[PBEsol] monoclinic Ba4SnGeP4 (#4): formation energy = -0.9 eV/atom
[optB88-vdW] TaSe2 (R-3m), sheet, 1 layer: formation energy = -0.7 eV/atom
[r2SCAN] rhombohedral CoPt2Ni (#166): formation energy = -0.1 eV/atom
[r2SCAN] monoclinic PbGe3Si4C4Sn4 (#5): formation energy = 0.4 eV/atom
[HSE06] rhombohedral CoI3 (#148) (remark: doubtful: it includes the strain energy of another functional's geometry): formation energy = -0.3 eV/atom
[r2SCAN] rhombohedral Sr7CaNi2S12 (#155): formation energy = -1.8 eV/atom
[HSE06] triclinic Ga2TeSe2 (#1): formation energy = -0.6 eV/atom
[MACE-MPA-0 (machine-learned potential)] Ca5MgS6 (C2/m): formation energy = -2.0 eV/atom
[r2SCAN] cubic Nb2CrMn (#225): formation energy = 0.1 eV/atom
[HSE06] Mg2Mo3O8 (P63mc) (remark: doubtful: it includes the strain energy of another functional's geometry): formation energy = -2.2 eV/atom
[vdW-DF3-opt2] monoclinic ScHfAu4 (#12) (remark: doubtful: it includes the strain energy of another functional's geometry): formation energy = -0.8 eV/atom
[r²SCAN+D4] monoclinic Al2InGaTe2Se2 (#6) (remark: doubtful: it includes the strain energy of another functional's geometry): formation energy = -0.6 eV/atom
[r²SCAN-L] monoclinic CaTl2Br4 (#12) (remark: doubtful: it includes the strain energy of another functional's geometry): formation energy = -1.6 eV/atom
[N12] tetragonal Ti4GeSi (#124) (remark: doubtful: it includes the strain energy of another functional's geometry): formation energy = -0.8 eV/atom
[SCAN] monoclinic LuAlTa2O8 (#3) (remark: doubtful: it includes the strain energy of another functional's geometry): formation energy = -3.3 eV/atom
[vdW-DF2] Cd4ZnSTe4 (R3m) (remark: doubtful: it includes the strain energy of another functional's geometry): formation energy = -0.5 eV/atom
[r2SCAN] tetragonal CoPt3Ni4 (#123): formation energy = -0.1 eV/atom
[HSE06] trigonal Zn2InSb2 (#164) (remark: doubtful: it includes the strain energy of another functional's geometry): formation energy = -0.1 eV/atom
[PET-OMat-S (machine-learned potential)] orthorhombic CrGaSe3 (#36) (remark: doubtful: it includes the strain energy of another functional's geometry): formation energy = -0.5 eV/atom
[LDA] tetragonal Mg2ZrRh (#139) (remark: doubtful: it includes the strain energy of another functional's geometry): formation energy = -0.3 eV/atom
[WC] Ge3N4 (I-43d) (remark: doubtful: it includes the strain energy of another functional's geometry): formation energy = -0.1 eV/atom [expt.: Ge3N4 (phase not stated): formation enthalpy -65.3 kJ/mol (298 K)]
[SevenNet-0 (machine-learned potential)] orthorhombic Fe3Ga2Si4 (#63): formation energy = -0.4 eV/atom
[PBEsol] SnGe3C4 (Cm): formation energy = 0.7 eV/atom
[SevenNet-0 (machine-learned potential)] rhombohedral Cs2Rb3CuSb2 (#160): formation energy = -0.3 eV/atom